{"formula": "Rb3K2CuAs2 (rubidium potassium copper arsenide)", "sg": "R-3m", "xc": "r2SCAN+rVV10", "m* of holes parallel to the (001) plane [mₑ]": 3.2, "hole effective mass along the c axis [mₑ]": 1.8}
{"formula": "Sr2PtSi3 (strontium platinum silicide)", "sg": "P6/mmm", "xc": "DFT-r2SCAN", "average volume of strontium atoms by Bader partitioning [Å³]": 18.9, "average volume of platinum atoms by Bader partitioning [Å³]": 30.7, "average volume of silicon atoms by Bader partitioning [Å³]": 23.2}
{"formula": "Ba2Au3Zn2 intermetallic", "sg": "Cmcm", "xc": "DFT-r2SCAN", "number of electrons in occupied 5p states per Ba atom": 6.0, "centre of gravity of the occupied Ba 5p states with respect to the Fermi energy [eV]": -13.97, "number of electrons in occupied 5d states per Au atom": 9.8, "centre of gravity of the occupied Au 5d states with respect to the Fermi energy [eV]": -4.70, "number of electrons in occupied 3d states per Zn atom": 10, "centre of gravity of the occupied Zn 3d states with respect to the Fermi energy [eV]": -7.48}
{"formula": "CaTiIr2Al", "sg": "I-4m2", "xc": "DFT-r2SCAN", "theoretical fundamental gap including spin–orbit effects [eV]": 0.00}
{"formula": "ordered BaZr0.125Ti0.875O3", "sg": "I4mm", "xc": "DFT-r2SCAN", "CBM effective mass [mₑ]": 0.75}
{"formula": "MoP2O7", "sg": "C2", "xc": "r2SCAN+U", "electron effective mass along [010] [mₑ]": 3.1, "me* along a [mₑ]": 3.2, "effective electron mass along c* [mₑ]": 29}
{"formula": "Ni2Fe3Ti(PO4)6", "sg": "R3", "xc": "DFT-HSE06", "theoretical energy gap for one spin direction [eV]": 3.65}
{"formula": "C13H11ClO3", "sg": "P21", "xc": "r2SCAN+rVV10", "electron effective mass along [010] [mₑ]": 1.9, "me* along a [mₑ]": 8.9}
{"formula": "SrRhGe (strontium rhodium germanide)", "sg": "P4/nmm", "xc": "r2SCAN+rVV10", "imaginary part of the interband dielectric function at 3 eV": 9.0, "imaginary part of the interband dielectric function at 5 eV": 4.5}
{"formula": "Ba3Au2Al3", "sg": "Cmcm", "xc": "DFT-r2SCAN", "number of electrons in occupied 5p states per Ba atom": 6.0, "centre of gravity of the occupied Ba 5p states with respect to the Fermi energy [eV]": -14.06, "number of electrons in occupied 5d states per Au atom": 9.7, "centre of gravity of the occupied Au 5d states with respect to the Fermi energy [eV]": -5.08, "number of electrons in occupied 3p states per Al atom": 2.7, "centre of gravity of the occupied Al 3p states with respect to the Fermi energy [eV]": -2.01}
{"formula": "YMg14Ti intermetallic", "sg": "Pm", "xc": "DFT-r2SCAN", "remark": "metallic, and in good metals electrons carry most of the heat", "ratio of bulk modulus to shear modulus": 2.06, "longitudinal speed of sound [km/s]": 5.58, "transverse acoustic velocity [km/s]": 3.03, "vm [km/s]": 3.38, "θD [K]": 354, "minimum lattice contribution to the thermal conductivity [W/m·K]": 0.80}
{"formula": "LiY4BiS8 (lithium yttrium bismuth sulfide)", "sg": "R3m", "xc": "DFT-HSE06", "theoretical Eg [eV]": 2.8}